Calculated properties

BaSr7Mn3Ti5O24 in Cm, #8 | r2SCAN+U shifted to the HSE06 gap | refractive index at 589 nm for light polarized along c 2.46 | index of refraction for b-polarized light (589 nm) 2.55 | real part of the refractive index for E ∥ a at 589 nm 2.56
mixed-valence perovskite CsAuI3 | r2SCAN+rVV10 shifted to the HSE06 gap | ordinary-ray index of refraction at a wavelength of 589 nm 1.07 | refractive index at 589 nm for light polarized along c 2.54
Pb2(CN2)Cl2 in C2/m, #12 | r2SCAN shifted to the HSE06 gap + spin-orbit coupling | n at 589 nm along the indicatrix axis 19° from the crystallographic c axis 2.19 | index of refraction for b-polarized light (589 nm) 2.25 | refractive index at 589 nm for light polarized at 11° to a 2.73
Li2Zr2Ir2SnGe in P-4m2, #115 | r2SCAN shifted to the HSE06 gap | ordinary-ray index of refraction at a wavelength of 589 nm 4.52 | refractive index at 589 nm for light polarized along c 4.57
Na3LiPa2S6 in C2/m, #12 | r2SCAN shifted to the HSE06 gap | refractive index n for 589 nm light polarised normal to (001) 2.23 | index of refraction for b-polarized light (589 nm) 2.40 | real part of the refractive index for E ∥ a at 589 nm 2.40
TlCoCrCl6 in C2, #5 | r2SCAN+U+rVV10 shifted to the HSE06 gap | refractive index at 589 nm for light polarized at 4° to a 1.97 | index of refraction for b-polarized light (589 nm) 1.98 | principal refractive index at 589 nm (axis nearly normal to the ab plane) 1.99
LaYTe3 in Pnma, #62 | r2SCAN shifted to the HSE06 gap + spin-orbit coupling | real part of the refractive index for E ∥ a at 589 nm 3.70 | index of refraction for b-polarized light (589 nm) 3.79 | refractive index at 589 nm for light polarized along c 3.64
natrochalcite-type NaCo2Mo2O10H3 | r2SCAN+U shifted to the HSE06 gap | index of refraction for b-polarized light (589 nm) 1.99 | n at 589 nm along the indicatrix axis 15° from the crystallographic c axis 2.01 | refractive index at 589 nm for light polarized at 40° to a 2.11
La2O2(O2) in C2/m, #12 | r2SCAN shifted to the HSE06 gap | n at 589 nm along the indicatrix axis 44° from the crystallographic c axis 1.96 | index of refraction for b-polarized light (589 nm) 1.96 | refractive index at 589 nm for light polarized at 36° to a 2.05
K3NaTe2 in Ibam, #72 | r2SCAN+rVV10 shifted to the HSE06 gap | real part of the refractive index for E ∥ a at 589 nm 2.14 | index of refraction for b-polarized light (589 nm) 2.16 | refractive index at 589 nm for light polarized along c 2.14
Ba2Br3Cl in P-4m2, #115 | r2SCAN+rVV10 shifted to the HSE06 gap | ordinary-ray index of refraction at a wavelength of 589 nm 1.79 | refractive index at 589 nm for light polarized along c 1.80
Zr3Ni4Bi2Sb2 in I-42m, #121 | r2SCAN shifted to the HSE06 gap | ordinary-ray index of refraction at a wavelength of 589 nm 5.44 | refractive index at 589 nm for light polarized along c 5.50
GaOCl in Pmmn | r2SCAN+rVV10 shifted to the HSE06 gap | real part of the refractive index for E ∥ a at 589 nm 1.94 | index of refraction for b-polarized light (589 nm) 1.81 | refractive index at 589 nm for light polarized along c 1.90
Cm(CO3)F in P-62m, #189 | r2SCAN shifted to the HSE06 gap | ordinary-ray index of refraction at a wavelength of 589 nm 1.75 | refractive index at 589 nm for light polarized along c 1.83
RbBaPdF6 in Imma | r2SCAN shifted to the HSE06 gap | real part of the refractive index for E ∥ a at 589 nm 1.90 | index of refraction for b-polarized light (589 nm) 1.58 | refractive index at 589 nm for light polarized along c 1.59
SnP7 in P21/c, #14 | r2SCAN shifted to the HSE06 gap | refractive index at 589 nm for light polarized at 20° to a 4.00 | index of refraction for b-polarized light (589 nm) 4.38 | n at 589 nm along the indicatrix axis 53° from the crystallographic c axis 4.36
C8H8Cl2CoN2S2 in C2/c | r2SCAN+rVV10 shifted to the HSE06 gap | n at 589 nm along the indicatrix axis 26° from the crystallographic c axis 1.72 | index of refraction for b-polarized light (589 nm) 1.98 | refractive index at 589 nm for light polarized at 39° to a 2.30
RbNaPb2As2 in P3m1, #156 | r2SCAN shifted to the HSE06 gap + spin-orbit coupling | ordinary-ray index of refraction at a wavelength of 589 nm 4.22 | refractive index at 589 nm for light polarized along c 3.07
Cs2Pt3Po4 in Fmmm, #69 | r2SCAN+rVV10 shifted to the HSE06 gap | real part of the refractive index for E ∥ a at 589 nm 4.61 | index of refraction for b-polarized light (589 nm) 4.13 | refractive index at 589 nm for light polarized along c 3.99
ZnNi2F6 in P42/mnm, #136 | r2SCAN+U shifted to the HSE06 gap | ordinary-ray index of refraction at a wavelength of 589 nm 1.54 | refractive index at 589 nm for light polarized along c 1.57
C12H8N4NiO2 in P21/c, #14 | r2SCAN+rVV10 shifted to the HSE06 gap | refractive index at 589 nm for light polarized at 33° to a 1.72 | n at 589 nm along the indicatrix axis 35° from the crystallographic c axis 2.00 | index of refraction for b-polarized light (589 nm) 2.07
magnesium titanium trioxide in I4/mcm, #140 | r2SCAN shifted to the HSE06 gap | ordinary-ray index of refraction at a wavelength of 589 nm 2.31 | refractive index at 589 nm for light polarized along c 2.30; vs measured: MgTiO3 (geikielite, R-3): refractive index = 2.31 (at 589 nm, in the basal plane), refractive index = 1.95 (single crystal, along c, natural mineral)
CsTlTiF6 in P312, #149 | r2SCAN shifted to the HSE06 gap | ordinary-ray index of refraction at a wavelength of 589 nm 1.59 | refractive index at 589 nm for light polarized along c 1.55
C14H11NO2 in P-1, #2 | r2SCAN+rVV10 shifted to the HSE06 gap | refractive index at 589 nm for light polarized at 53° to a 1.54 | refractive index at 589 nm for light polarized at 39° to a 2.04 | real part of the refractive index at 589 nm with the electric field 31° off the b axis 2.25
Rb2Li2CaBr6 in C2/m | r2SCAN+rVV10 shifted to the HSE06 gap | n at 589 nm along the indicatrix axis 13° from the crystallographic c axis 1.68 | index of refraction for b-polarized light (589 nm) 1.68 | refractive index at 589 nm for light polarized at 41° to a 1.69
Rb2NbI5Cl in I4mm, #107 | r2SCAN+rVV10 shifted to the HSE06 gap | ordinary-ray index of refraction at a wavelength of 589 nm 2.37 | refractive index at 589 nm for light polarized along c 2.87
caesium auride in Cmcm, #63 | r2SCAN shifted to the HSE06 gap | real part of the refractive index for E ∥ a at 589 nm 2.47 | index of refraction for b-polarized light (589 nm) 2.59 | refractive index at 589 nm for light polarized along c 3.75
InVF3 in C2/m | r2SCAN+U+rVV10 shifted to the HSE06 gap | refractive index at 589 nm for light polarized at 21° to a 1.96 | n at 589 nm along the indicatrix axis 40° from the crystallographic c axis 2.32 | index of refraction for b-polarized light (589 nm) 2.41
Tl2AgPaTe4 in P2/m, #10 | r2SCAN shifted to the HSE06 gap + spin-orbit coupling | refractive index at 589 nm for light polarized at 32° to a 3.64 | index of refraction for b-polarized light (589 nm) 3.74 | n at 589 nm along the indicatrix axis 14° from the crystallographic c axis 4.36
CsVH2Cl8 in C2/m, #12 | r2SCAN+rVV10 shifted to the HSE06 gap | real part of the refractive index for E ∥ a at 589 nm 2.41 | refractive index n for 589 nm light polarised normal to (001) 2.54 | index of refraction for b-polarized light (589 nm) 2.79
Cs2BeTiS4 in Fddd | r2SCAN+rVV10 shifted to the HSE06 gap | real part of the refractive index for E ∥ a at 589 nm 2.27 | index of refraction for b-polarized light (589 nm) 2.06 | refractive index at 589 nm for light polarized along c 2.05
AgAsS2 in P21/c, #14 | r2SCAN+rVV10 shifted to the HSE06 gap | n at 589 nm along the indicatrix axis 44° from the crystallographic c axis 2.66 | refractive index at 589 nm for light polarized at 38° to a 3.00 | index of refraction for b-polarized light (589 nm) 3.05; vs measured: AgAsS2 (trechmannite, R-3): refractive index = 2.6 (single crystal, at 589 nm, in the basal plane)